Sc2PdAg in Fm-3m was studied in optB86b-vdW, where its theoretical band-gap energy equals 0.00 eV. Within revTPSS, Cd₂Be₂S₃Se in Amm2 (5 GPa) is found to have an atomic volume of 18.9 Å3/atom. Cu2MgSiSeSTe2 in Cm was studied in PBEsol, where its shear sound speed (polycrystalline) equals 2.169 km/s and its Debye temperature from elastic constants equals 253.8 K. Within SevenNet-l3i5 (machine-learned potential), VRh in Cmmm (+1.6% [001] uniaxial strain, lateral dimensions fixed) (remark: without LO-TO splitting) is found to have a top zone-centre optical mode of 242 cm-1. Na₄OBrI in I4mm was studied in r2SCAN, where its conduction-band effective mass equals 0.32 m0. CaMgAgY in F-43m (+2.4% [110] uniaxial strain) was studied in HSE06 (remark: without LO-TO splitting), where its top zone-centre optical mode equals 224 cm-1. Within PBEsol, SiO₂ in Ama2 (remark: doubtful: two programs disagree under PBEsol) is found to have a linear CTE α_avg (300 K) of 18.61 ppm/°C. Measurements on SiO2 (amorphous, fused silica) find a linear thermal expansion coefficient of 0.55 10⁻⁶/K (mean). Within r2SCAN, TaNb₂Mo₅ in I4/mmm (with the lattice vectors of TaW₂Mo₅) is found to have a density of states within about 0.2 eV of the Fermi energy of 0.470 states/eV per atom. HfTaCoNi in Amm2 was studied in HSE12s, where its density of states within about 0.2 eV of the Fermi energy equals 0.340 states/eV per atom and its average vF equals 3.136 10⁵ m/s. Within Hartree-Fock, MgSe in R3m is found to have a theoretical band-gap energy of 9.82 eV. Experimentally, MgSe (zincblende, F-43m) has a band gap of 4.0 eV. Be₃ZnS₂Se₂ in R3m (-4.5% biaxial (0001) strain at constant perpendicular cell length) was studied in PBEsol, where its energy relative to the unstrained structure equals 45.74 meV/atom and its avg. in-plane stress (+ = tension) equals -10.67 GPa. Within HSE03, Hf₂Ti₂CN₃ in P-3m1 (with the lattice vectors of Hf₂Zr₂CN₃) is found to have a theoretical band-gap energy of 0.00 eV.